First-principles data

HSE06 ΔSCF run on amorphous HfO2 on an amorphous InGaZnO4 substrate, Ga atom (bonded to 3 O at 1.87 to 1.94 Å and 1 In at 2.70 Å; 1.7 Å from the defect's centre; 6.8 Å into the amorphous InGaZnO4 from the interface) at an O vacancy (charge 0; 5.2 Å into the amorphous InGaZnO4 from the interface) in a stack (remark: atoms' shifts narrowly missed their lab check; one small model of the interface) finished: XPS binding-energy shift of Ga 2p from the same atom's defect-free value = -0.50 eV
r2SCAN ΔSCF run on wurtzite AlN (P63mc), Ga on Al's site next to O on N's site, charge -1, atom: Ga with 3 N at 2.04 to 2.06 Å, part of the defect (remark: such values missed their lab check, which had only other elements) finished: Ga 2p binding energy minus that of gallium substituting for aluminum in charge state 0 = -1.56 eV, initial-state component of the Ga 2p XPS chemical shift, referenced to gallium substituting for aluminum in the 0 charge state = -1.20 eV, final-state contribution to the Ga 2p core-level shift relative to Ga on the Al site in charge state 0 = -0.36 eV
HSE06 ΔSCF on r2SCAN geometries run on amorphous InGaZnO4, Ga atom (neighbours O at 1.78, 1.85 and 1.87 Å; H at 1.63 Å; nearest metal Zn at 2.87 Å; 1.63 Å from the defect) at an O vacancy holding one H (charge +1; as H on metal; the missing O was bonded to 2 In, 1 Ga and 1 Zn; nearest metals Ga at 1.7 Å, In at 2.4 Å, Zn at 2.6 Å, In at 2.8 Å and Zn at 3.2 Å) (remark: not checked against measurements; a learned potential made the glass; without the cell's charged background, about 0.2 eV higher per unit of positive charge) finished: ΔBE(Ga 2p) relative to the Ga mean in the defect-free film = 0.18 eV
LAK ΔSCF on r2SCAN geometries run on Ga-Zn-O in the amorphous phase (Ga:Zn at. ratio 5:1), Ga atom (with a share of the trapped electrons; neighbours O at 1.85 and 1.92 Å; H at 1.63 Å; nearest metal Ga at 2.48 Å; 1.35 Å from the defect) at an O vacancy holding one H (charge -1; as H on metal; the missing O was bonded to 3 Ga; nearest metals Ga at 1.3 Å, Ga at 2.0 Å, Ga at 2.4 Å, Ga at 3.0 Å and Ga at 3.5 Å) (remark: not checked against measurements; a learned potential made the glass; metals trap two of the electrons, and in HSE06 such forms are almost never as stable as charge +1; without the cell's charged background, about 0.2 eV higher per unit of positive charge) finished: ΔBE(Ga 2p) relative to the Ga mean in the defect-free film = -0.72 eV
HSE06 ΔSCF on r2SCAN geometries run on amorphous mixed oxide of indium, gallium and zinc in the atomic proportions 1:3:6, Ga atom (with a share of the trapped electrons; neighbours O at 1.82, 1.85 and 2.00 Å; nearest metal Ga at 2.53 Å; 1.67 Å from the defect) at an O vacancy (charge 0; the missing O was bonded to 1 In, 2 Ga and 1 Zn; nearest metals Ga at 1.6 Å, Ga at 1.7 Å, Zn at 1.8 Å, In at 2.8 Å and Ga at 3.2 Å) (remark: not checked against measurements; a learned potential made the glass) finished: ΔBE(Ga 2p) relative to the Ga mean in the defect-free film = -0.12 eV
HSE06 ΔSCF on r2SCAN geometries run on monoclinic gallium oxide, carbon–germanium complex (CO–GeGa), charge +1, on the O site with 3 Ga at 1.84 to 1.94 Å and the Ga site with 4 O at 1.84 to 1.87 Å, atom: Ga with 5 O at 1.95 to 2.20 Å and 1 C at 2.00 Å, 2.0 Å from the defect (remark: such values missed their lab check, which had only other elements) finished: gallium 2p core-electron binding energy minus its value at the same site in the defect-free lattice = -0.10 eV, Ga 2p core-level binding energy shift relative to the average over Ga sites in the perfect crystal = -0.14 eV
PBEsol ΔSCF on r2SCAN geometries run on CuAu-I ordered In0.5Ga0.5As, vacancy–hydrogen complex (v_Ga–H_i), In and Ga in alternate (001) planes (the real alloy is mostly random), charge -2, atom: Ga with 4 As at 2.42 to 2.52 Å, 4.1 Å from the defect (remark: such values missed their lab check, which had only other elements; one k-point can split like atoms by about 0.3 eV) finished: binding-energy shift of the Ga 2p photoemission peak from its position in the defect-free material = -0.56 eV
r2SCAN ΔSCF on HSE06 geometries run on amorphous Al2O3 on amorphous InGa3Zn2O8, Ga atom (bonded to 4 O at 1.85 to 2.00 Å; 1.8 Å from the defect's centre; 0.8 Å into the amorphous Al2O3 from the interface) at an O vacancy with added 2 H (charge +4; 0.7 Å into the amorphous InGa3Zn2O8 from the interface) in a stack (remark: atoms' shifts narrowly missed their lab check; one small model of the interface; includes a wider rearrangement of the stack; the passivant doesn't stay bonded at the defect; includes this model's interface dipole) finished: Ga 2p binding energy shift relative to the average inside the defect-free amorphous InGa3Zn2O8 = 1.59 eV
r2SCAN ΔSCF run on amorphous mixed oxide of indium, gallium and zinc in the atomic proportions 4:1:1, Ga atom (neighbours O at 1.89, 1.96, 1.96 and 1.99 Å; H at 1.62 Å; nearest metal In at 3.21 Å; 1.62 Å from the defect) at an O vacancy holding two H (charge 0; as two H on metals; the missing O was bonded to 3 In and 1 Ga; nearest metals In at 2.2 Å, In at 2.2 Å, In at 2.2 Å, Ga at 2.3 Å and In at 3.1 Å) (remark: not checked against measurements; a learned potential made the glass) finished: ΔBE(Ga 2p) relative to the Ga mean in the defect-free film = -0.32 eV
HSE06 ΔSCF on r2SCAN geometries run on diamond cubic silicon (Fd-3m, #227), arsenic–gallium complex (AsSi–GaSi), charge 0, atom: Ga with 3 Si at 2.38 Å and 1 As at 2.49 Å, part of the defect (remark: such values missed their lab check, which had only other elements; one k-point can split like atoms by about 0.3 eV) finished: Ga 2p binding energy minus that of gallium substituting for silicon in charge state -1 = 0.72 eV
HSE06 ΔSCF on r2SCAN geometries run on amorphous mixed oxide of indium, gallium and zinc in the atomic proportions 2:2:1, Ga atom (neighbours O at 1.88, 1.88, 1.88, 2.05 and 2.10 Å; nearest metal Zn at 2.95 Å), defect-free quenched configuration #2 (remark: not checked against measurements; a learned potential made the glass) finished: ΔBE(Ga 2p) relative to the Ga mean in the defect-free film = 0.05 eV
r2SCAN ΔSCF on HSE06 geometries run on Al0.25Ga0.75As/GaAs(001) with the Al0.25Ga0.75As coherently strained to the substrate, mean line of the regular Ga atoms inside the Al0.25Ga0.75As in a stack (remark: one small model of the interface; the alloy is an ordered stand-in; includes this model's interface dipole) finished: ΔBE(Ga 2p) vs. the GaAs interior mean = 0.04 eV